Calculated properties

formula	case	method	remark	activation energy of the vacancy hop relative to Hf's own (barrier difference less binding) [eV]
substitutional Au on the Hf site in amorphous Hf$_{41}$Si$_{11}$N$_{48}$	mean over sites	RPBE on r²SCAN geometries	not checked against measurements; a learned potential made the glass; some hops differ from the host atom's; some hops end in hardly any well; sites were chosen for an easy hop of the host's atom	-0.62